With PBEsol, we obtain for Fr₂MoOCl₅(100) (space group I4mm, No. 107) (3.6 Å thin film) a maximum local spin moment of 0.442 μ_B.
With r²SCAN, we obtain for a neutral silicon interstitial in LaSi₂TaO₈ (space group I-4, No. 82) (periodic cell with 24 atoms) (remark: doubtful) a maximum local spin moment of 0.500 μ_B.
With r²SCAN, we obtain for SrCoTeO₅(010) (space group C2/c, No. 15) (9.4 Å thin film) a maximum local spin moment of 2.532 μ_B.
With r²SCAN, we obtain for Fe₅Al₂Si (space group Fmmm, No. 69) a maximum local spin moment of 2.442 μ_B.
With PBEsol, we obtain for Fe₄Co(010) (space group Fmmm, No. 69) (7.9 Å thin film) a maximum local spin moment of 2.708 μ_B.
Calculations on MnHgTe₂(11-20) (space group R-3m, No. 166) (7.6 Å thin film) with HSEsol yield a maximum local spin moment of 4.207 μ_B.
Calculations on CdFe2O4 (space group I41/amd) with PBEsol+SOC yield a maximum local spin moment of 3.740 μ_B and a maximum absolute local orbital moment of 0.033 μ_B.
With SOGGA, we obtain for K₂IrF₆ (space group P-3m1, No. 164) a maximum local spin moment of 0.686 μ_B.
With HSEsol, we obtain for FeNb₂O₆(010) (space group C2/m, No. 12) (7.5 Å thin film) a maximum local spin moment of 3.556 μ_B.
Calculations on the (110) surface of NaCoF3 (space group Cmcm) (5.7 Å film) with r²SCAN yield a maximum local spin moment of 2.617 μ_B.
Calculations on Ba3NiO4 (space group R-3c) with PBEsol+U yield a maximum local spin moment of 1.444 μ_B.
Calculations on a two-dimensional (2D) nanosheet of Mg₂VBr₆ (space group C2/m, No. 12) (1 layer thick) with r²SCAN+D3(BJ) yield a maximum local spin moment of 2.665 μ_B.